First-principles data

- NaIO3 in R3c: DD-RSH-CAM with spin-orbit coupling calculated bandgap energy 5.26 eV